Computed values

scalar-relativistic CCSD(T) run on isolated neutral Xe–Hf atom pair, lowest electronic state found, spin-unrestricted (remark: unlike r2SCAN's) finished: net unpaired electron count at an internuclear distance of 1.3 Å = 0.00, net unpaired electron count at an internuclear distance of 1.4 Å = 2, net unpaired electron count at an internuclear distance of 1.5 Å = 2, net unpaired electron count at an internuclear distance of 1.6 Å = 2
scalar-relativistic r²SCAN run on isolated neutral Cu–Ir atom pair, lowest electronic state found, spin-unrestricted finished: net unpaired electron count at an internuclear distance of 1.4 Å = 0.00, net unpaired electron count at an internuclear distance of 1.5 Å = 0.00, net unpaired electron count at an internuclear distance of 1.6 Å = 2, net unpaired electron count at an internuclear distance of 1.8 Å = 2, net unpaired electron count at an internuclear distance of 2 Å = 2, net unpaired electron count at an internuclear distance of 2.2 Å = 2
scalar-relativistic r²SCAN run on isolated neutral Ti–Tl atom pair, lowest electronic state found, spin-unrestricted finished: net unpaired electron count at an internuclear distance of 1.3 Å = 5, net unpaired electron count at an internuclear distance of 1.4 Å = 5, net unpaired electron count at an internuclear distance of 1.5 Å = 5, net unpaired electron count at an internuclear distance of 1.6 Å = 5, net unpaired electron count at an internuclear distance of 2 Å = 5, net unpaired electron count at an internuclear distance of 2.2 Å = 5
scalar-relativistic ωB97M-V run on isolated neutral Sn–Ba atom pair, lowest electronic state found, spin-unrestricted (remark: unlike r2SCAN's) finished: net unpaired electron count at an internuclear distance of 0.6 Å = 4
scalar-relativistic r²SCAN run on isolated neutral N–Mg atom pair, lowest electronic state found, spin-unrestricted finished: net unpaired electron count at an internuclear distance of 0.3 Å = 1, net unpaired electron count at an internuclear distance of 0.35 Å = 1, net unpaired electron count at an internuclear distance of 0.4 Å = 1, net unpaired electron count at an internuclear distance of 0.45 Å = 1, net unpaired electron count at an internuclear distance of 0.5 Å = 1, net unpaired electron count at an internuclear distance of 0.6 Å = 1
scalar-relativistic LDA run on isolated neutral B–Mn atom pair, lowest electronic state found, spin-unrestricted (remark: unlike r2SCAN's) finished: net unpaired electron count at an internuclear distance of 0.6 Å = 0.00, net unpaired electron count at an internuclear distance of 0.7 Å = 0.00, net unpaired electron count at an internuclear distance of 1.5 Å = 2
scalar-relativistic r²SCAN run on an isolated pair of neutral F and Al atoms, lowest electronic state found, spin-unrestricted finished: net unpaired electron count at an internuclear distance of 0.4 Å = 2, net unpaired electron count at an internuclear distance of 0.45 Å = 2, net unpaired electron count at an internuclear distance of 0.5 Å = 2, net unpaired electron count at an internuclear distance of 0.6 Å = 2, net unpaired electron count at an internuclear distance of 0.7 Å = 2, net unpaired electron count at an internuclear distance of 0.8 Å = 0.00
scalar-relativistic CCSD(T) run on isolated neutral P–Tl atom pair, lowest electronic state found, spin-unrestricted (remark: unlike r2SCAN's) finished: net unpaired electron count at an internuclear distance of 0.5 Å = 0.00, net unpaired electron count at an internuclear distance of 0.6 Å = 2, net unpaired electron count at an internuclear distance of 2 Å = 0.00